compound & space group & system & theory & remark & mean density of states in a window of roughly ±0.4 eV centred on E$_{F}$ [states/eV per atom] \\
\hline
cubic Hf$_{6}$In$_{2}$N & Fm$\bar{3}$m & - & HSE06 & - & 0.599 \\
hexagonal CuNiSb$_{2}$Sr$_{2}$ & P$\bar{6}$m2 & nickel-site cobalt, sublattice concentration 1/4 & PBEsol & doubtful & 0.471 \\
AsNbSe$_{5}$ & - & niobium-site tantalum in a sheet, sublattice concentration 1/4 & r2SCAN & - & 0.328 \\
cubic Nb$_{6}$RhW & Pm$\bar{3}$ & - & HSE06 & - & 0.744 \\